First-principles data

Formula; Space group; Theory; Result
intermetallic Hf₆RhGa₂; P-62m, no. 189; r²SCAN; "hafnium 5d occupation number per atom 3.0; occupied Hf 5d band centre relative to EF -1.73 eV; rhodium 4d occupation number per atom 8.2; occupied Rh 4d band centre relative to EF -3.47 eV; gallium 4s occupation number per atom 1.1; occupied Ga 4s band centre relative to EF -6.55 eV"
As₄Co₂HfPd₂Zr₂; Pm, no. 6; r²SCAN; "mean Bader charge on hafnium atoms 1.74 e; mean Bader charge on zirconium atoms 1.63 e; mean Bader charge on cobalt atoms -0.19 e; mean Bader charge on palladium atoms -0.50 e; mean Bader charge on arsenic atoms -0.90 e"
CsC₄O₂N₂H₃S; C2/m, no. 12; r²SCAN; "B/G 2.05; speed of longitudinal sound waves 3.13 km s⁻¹; transverse sound velocity 1.70 km s⁻¹; mean sound speed 1.90 km s⁻¹; Debye temperature 234 K; minimum phonon thermal conductivity 0.62 W/m-K"
intermetallic Li₂MgPd₂In₂; R-3m, no. 166; r²SCAN; "unscreened free-electron (Drude) plasma energy 6.34 eV; minimum unscreened plasma energy over polarizations 6.17 eV; lowest plasmon energy ħω_pl 11.92 eV; −ε′/ε″ (633 nm) 1.7; solar-weighted absorptance of an optically thick sample 29 %; visible light transmittance of a 10 nm film 51 %"